DFT results

With PBE, we obtain for GaAlZrHf₅N₂ (Cm) (remark: doubtful: it includes the strain energy of another functional's geometry) a Hf₅ZrAl₂N₂–Hf₅ZrGa₂N₂ mixing energy (Cm endmembers as reference) of -0.164 meV atom⁻¹.